Calculated properties

Compound  Space group  System  Functional  Remark  Minimum optical phonon frequency ω$_{min}$ at the Γ point (imaginary modes negative) [cm⁻¹]
PdSn2  Fm-3m  -  LDA  -  135.5
beta-As2Te3  R-3m  -4.5% uniaxial strain along [0001], other dimensions held  rVV10  -  -44.64
CaMgYWO$_6$  Cm, #8  -  r²SCAN  -  123.8
Ag$_2$Au$_2$SnPbO$_4$  C2, #5  +1% isotropic strain within the (001) plane  PBEsol  -  26.43
Ta$_2$WTi$_2$C$_5$  P3m1, #156  -  PBEsol  -  34.32
Cs2Cd2SPo2  C2/m  +3% uniaxial strain along [001]  r²SCAN  -  31.85
Zn$_2$SiGeSe$_6$  R3, #146  -  HSE06+D3(BJ)  -  43.40
TiNi4  I4/m  -  r²SCAN  -  166.4
CsKIn$_2$O$_2$  Cm, #8  under +3.6% shear between [001] and [010]  PBEsol  -  54.71
NiCuGa  Amm2, #38  -  r²SCAN  -  64.89
Cu$_2$NiO$_2$  P$\bar{3}$m1, #164  -  r²SCAN  doubtful  35.60
CaZr$_2$Ni$_2$  I4/mmm, #139  -  PET-OMat-S (machine-learned potential)  -  114.8
InGaBi$_2$  P3m1, #156  -  HSE06  -  24.41
MgHg$_2$ZnSe$_4$  R3m, #160  -  HSE06  -  22.30
Nb$_2$CrMn  Fm$\bar{3}$m, #225  -2% strain applied along the [001] axis  HISS  -  241.5
Ga4NP2As  Cm  +1.2% biaxial strain in the (001) plane  r²SCAN  -  80.53